Calculated properties

InGaAl4Sb4As2 (Cm) was studied in GAM, where its formation energy equals 0.19 eV per atom.

Within GGA-PBEsol, ordered ZnSe0.125Te0.875 (Pmm2, no. 25) is found to have a formation energy of -0.42 eV per atom.

the strontium gallium oxide SrGa4O7 (C2/c, no. 15) was studied in GGA-PBEsol, where its formation energy equals -2.14 eV per atom.

Within HSE, VMoNi14 intermetallic (Imm2, no. 44) is found to have a formation energy of 0.17 eV per atom.

Within r²SCAN, Ga3AlP2NAs (Pm) is found to have a formation energy of -0.42 eV per atom.

Ba3 Ge2 Pt8 Sb6 Sr1 (Fmm2, no. 42) was studied in GGA-PBEsol, where its formation energy equals -0.80 eV per atom.

Cd1 Mg1 Pb2 Se6 Sn2 (C2, no. 5) was studied in GGA-PBEsol (remark: doubtful: it relaxed to a cell whose proportions differ from the given one's by over 8%), where its formation energy equals -0.58 eV per atom.

Within mBEEF, the hafnium zirconium titanium nitride HfZr2TiN2 (Amm2, no. 38) (remark: doubtful: it includes the strain energy of another functional's geometry) is found to have a formation energy of -1.31 eV per atom.

the vanadium zinc aluminum carbide V4ZnAlC2 (P-6m2, no. 187) was studied in GGA-PBEsol, where its formation energy equals -0.50 eV per atom.

Within GGA-PBEsol, Sc3Ir2Cu intermetallic (P4/mmm, no. 123) is found to have a formation energy of -0.77 eV per atom.

Within vdW-DF, Na2PdZnO4 (P2/m) is found to have a formation energy of -1.38 eV per atom.

Ta2IrCo2 intermetallic (P4/mbm, no. 127) was studied in GGA-PBEsol, where its formation energy equals -0.39 eV per atom.

B1 Ga1 P2 Si4 (I-4, no. 82) was studied in GGA-PBEsol, where its formation energy equals -0.06 eV per atom.

Within vdW-DF-cx, the barium ruthenium oxide BaRu2O6 (Pbam, no. 55) (remark: doubtful: it includes the strain energy of another functional's geometry) is found to have a formation energy of -1.57 eV per atom.

the lanthanum indium lead germanide La6InPbGe (P-6, no. 174) was studied in HSE, where its formation energy equals -0.59 eV per atom.

BaSrAu4 (P6/mmm) was studied in HSE (remark: doubtful: it includes the strain energy of another functional's geometry), where its formation energy equals -0.71 eV per atom.

Pb3 S2 Se4 Sn3 (P-3m1, no. 164) was studied in GGA-PBEsol, where its formation energy equals -0.50 eV per atom.

MnNi3 (I4/mmm) was studied in r²SCAN (remark: not the ground state; doubtful: it includes the strain energy of another functional's geometry), where its formation energy equals -0.13 eV per atom.

ZrTaNb2 intermetallic (P4/mmm, no. 123) was studied in HSE, where its formation energy equals 0.09 eV per atom.

Within PET-OMat-S (machine-learned potential), TiCo3Al2 intermetallic (Cmmm, no. 65) is found to have a formation energy of -0.59 eV per atom.

the strontium scandium chromium oxide Sr3ScCrO6 (R-3c, no. 167) was studied in r²SCAN (remark: not the ground state), where its formation energy equals -3.15 eV per atom.

Mg4Y5Zn (P4/mmm) was studied in r2SCAN+SOC (remark: doubtful: it includes the strain energy of another functional's geometry), where its formation energy equals -0.18 eV per atom.

the lead cadmium tin telluride Pb2CdSnTe4 (P2/m, no. 10) was studied in GGA-PBEsol, where its formation energy equals -0.32 eV per atom.

Within r2SCAN+D3(BJ), an ultrathin sheet of Sb3 Sn1 Te6 (Cm, no. 8) (number of layers: 1) is found to have a formation energy of -0.08 eV per atom.

Sr2Y2O5 (C2/m) was studied in GGA-PBEsol, where its formation energy equals -3.26 eV per atom.

In2Te5 (diindium pentatelluride) (Cmc2_1, no. 36) was studied in r2SCAN+D3(BJ), where its formation energy equals -0.31 eV per atom. Measurements on In2Te5 (phase not stated) find a formation enthalpy of -175.3 kJ/mol (298.15 K).

MgCd3S3Se (Cm) was studied in r2SCAN+rVV10 (remark: doubtful: it includes the strain energy of another functional's geometry), where its formation energy equals -1.01 eV per atom.

Within r²SCAN, the gold tin antimonide AuSnSb2 (Cmmm, no. 65) is found to have a formation energy of 0.00 eV per atom.

Within GGA-PBEsol, GaAlNAs (Pmn21) is found to have a formation energy of -0.55 eV per atom.

Within LDA, Mg6BiSbN (F-43m) is found to have a formation energy of -0.50 eV per atom.

Sr8RhAu2 intermetallic (C2/m, no. 12) was studied in r2SCAN+SOC, where its formation energy equals -0.40 eV per atom.

Within r2SCAN+rVV10, PtCu2Ni4 intermetallic (P-1, no. 2) (remark: doubtful: it includes the strain energy of another functional's geometry) is found to have a formation energy of -0.01 eV per atom.